Calculated properties

[r²SCAN+rVV10] Tl2MnTe2 (Ibam): calculated least direct gap = 1.41 eV, calculated band gap with spin-orbit coupling = 1.06 eV
[HSE06] Rb2Au2PaTe4 (C2/m): calculated least direct gap = 1.34 eV
[r²SCAN+rVV10] TlSmP2Se6 (P21, no. 4) (remark: 4f levels left out): calculated least direct gap = 1.89 eV, calculated band gap with spin-orbit coupling = 1.66 eV, calculated least direct gap with spin-orbit coupling = 1.86 eV
[r²SCAN] Rb5LaMo4O16 (P2/m, no. 10): calculated least direct gap = 4.40 eV